Computed values

Cs2ZnSi (Cmcm) (-3% biaxial strain in the (001) plane, other dimensions held) was studied in PBEsol+D3(BJ), where its hole eff. mass (directional harmonic avg.) equals 0.441 m_e.

Cu2Te3Ti (P2_1/m, No. 11) was studied in HSE06+D3(BJ) (remark: doubtful: the gap is so narrow that the bands may be inverted), where its hole eff. mass (directional harmonic avg.) equals 0.222 m_e.

Within GGA-PBEsol, BrClH4Hg2N2 (Pmm2, No. 25) (+1.2% (001) biaxial strain) (remark: doubtful) is found to have a hole eff. mass (directional harmonic avg.) of 1.023 m_e.

AlGa2In3P3Sb3 (P31m, No. 157) was studied in LAK, where its hole eff. mass (directional harmonic avg.) equals 0.186 m_e.

As3Be2PSi2 (C2, No. 5) was studied in r²SCAN, where its hole eff. mass (directional harmonic avg.) equals 0.249 m_e and its median of the energy distribution of optical transitions equals 4.967 eV.

Cs2I5Sc (P4/mmm, No. 123) (+1.5% [001] uniaxial strain) was studied in r²SCAN (remark: doubtful), where its hole eff. mass (directional harmonic avg.) equals 0.919 m_e.

Within GGA-PBEsol, Li5HF4 (R-3m) (+1.5% biaxial strain in the (0001) plane) is found to have a hole eff. mass (directional harmonic avg.) of 1.522 m_e, a total energy per atom referenced to zero strain of 1.713 meV atom⁻¹ and a mean in-plane stress (negative in compression) of 2.241 GPa.

Ca2SSb2Sr2 (I4/mmm, No. 139) (+2.25% shear, axes [001] and [110]) was studied in r²SCAN, where its hole eff. mass (directional harmonic avg.) equals 0.397 m_e, its total energy per atom referenced to zero strain equals 1.042 meV atom⁻¹ and its shearing stress equals 0.445 GPa.

LiLuO2 (I4_1/amd, No. 141) was studied in TASK, where its hole eff. mass (directional harmonic avg.) equals 1.001 m_e.

Within HLE17, CdN2Si (I-42d, No. 122) (+1.2% (001) biaxial strain) (remark: doubtful) is found to have a hole eff. mass (directional harmonic avg.) of 1.244 m_e.

Within r²SCAN, Cu2ZnSiS4 (Pc) is found to have a hole eff. mass (directional harmonic avg.) of 0.854 m_e.

Within LDA, C2HgN2Se2 (C2/m) is found to have a hole eff. mass (directional harmonic avg.) of 0.668 m_e.

Within GGA-PBEsol, H2KO6RbS2 (P1, No. 1) (-3% [001] uniaxial strain) (remark: doubtful) is found to have a hole eff. mass (directional harmonic avg.) of 4.500 m_e.

Ge5O16Si3 (P1, No. 1) (at 3 GPa) was studied in PBEsol+D3 (remark: doubtful), where its hole eff. mass (directional harmonic avg.) equals 3.711 m_e.

As7B6In (R3, No. 146) was studied in SOGGA, where its hole eff. mass (directional harmonic avg.) equals 0.248 m_e, its shear modulus (VRH average) equals 95.69 GPa, its VRH Young's modulus equals 227.9 GPa, its second-order elastic constant C11 equals 258.5 GPa and its second-order elastic constant C12 equals 56.28 GPa.

Within r²SCAN, BiSbSe3 (P21/m) (remark: doubtful) is found to have a hole eff. mass (directional harmonic avg.) of 0.433 m_e.

Within rev-vdW-DF2, NbO5V (P4/nmm, No. 129) (+1.5% [100] uniaxial strain) is found to have a hole eff. mass (directional harmonic avg.) of 2.311 m_e, a total energy per atom referenced to zero strain of 1.263 meV atom⁻¹ and a stress along the uniaxial loading direction (positive for tension) of 1.998 GPa.

Cl2FLa (R3m, No. 160) was studied in rev-vdW-DF2, where its hole eff. mass (directional harmonic avg.) equals 1.091 m_e.

PbSiO3 (lead metasilicate) (Amm2, No. 38) was studied in PBEsol+U, where its hole eff. mass (directional harmonic avg.) equals 0.344 m_e.

Within AM05, Cu2BiSbS2F4 (Amm2) (remark: doubtful) is found to have a hole eff. mass (directional harmonic avg.) of 2.741 m_e.

Hf2N2O (C2/m, No. 12) (-1% (001) biaxial strain) was studied in r²SCAN, where its hole eff. mass (directional harmonic avg.) equals 0.957 m_e, its total energy per atom referenced to zero strain equals 3.482 meV atom⁻¹ and its mean in-plane stress (negative in compression) equals -4.545 GPa.

Within WC, B3 magnesium telluride is found to have a hole eff. mass (directional harmonic avg.) of 0.404 m_e.

Within mBJ, CrO8RbS2 (P-3, No. 147) (remark: doubtful) is found to have a hole eff. mass (directional harmonic avg.) of 8.001 m_e.

As measured, TiO2 (anatase, I41/amd) has a hole mass of 0.8 m_e (298 K). Within r²SCAN, brookite (titanium dioxide) is found to have a hole eff. mass (directional harmonic avg.) of 1.506 m_e.

Within LDA, KRbS (Pnma, No. 62) is found to have a hole eff. mass (directional harmonic avg.) of 1.415 m_e.

Within GLLB-SC, Pb5S3SnTe3 (P3m1, No. 156) (uniaxial [0001] strain of +2.4%, laterally clamped) is found to have a hole eff. mass (directional harmonic avg.) of 0.532 m_e.

Within LDA, C4H12P10S8 (P-1, No. 2) (at 2 GPa) is found to have a hole eff. mass (directional harmonic avg.) of 0.687 m_e.

Within HSE, GeSc2Te4 (I-4m2, No. 119) (remark: doubtful) is found to have a hole eff. mass (directional harmonic avg.) of 0.397 m_e.

Within GGA-PBEsol, alpha-silicon nitride (P31c, No. 159) (+1.8% shear, axes [0001] and [11-20]) (remark: doubtful) is found to have a hole eff. mass (directional harmonic avg.) of 1.348 m_e.

C10H4F2O2S (Pnma) (at 6 GPa) was studied in LDA, where its hole eff. mass (directional harmonic avg.) equals 3.038 m_e.

Within LDA, Mg2Pb4I11Br (Pm) is found to have a hole eff. mass (directional harmonic avg.) of 0.698 m_e.

As3Ga5NP (Cm, No. 8) was studied in r²SCAN (remark: doubtful: the gap is so narrow that the bands may be inverted), where its hole eff. mass (directional harmonic avg.) equals 0.092 m_e.